With HSE06 on r2SCAN geometries, we obtain for an In atom (bonded to 5 O; to 6 O without the defect; 2.47 Å from the defect) at an O vacancy holding two H (charge +2; as one H on metal and a hydroxyl; the missing O was bonded to 2 In, 1 Ga and 1 Zn; nearest metals Ga at 1.9 Å, Zn at 2.1 Å, In at 2.3 Å, In at 2.5 Å and Zn at 3.3 Å) in amorphous InGaZnO4 (cooled at 3 K/ps) (remark: such values missed their lab check, which had only other elements; a learned potential made the glass) a ¹¹⁵In quadrupolar coupling constant C_Q of -273 MHz.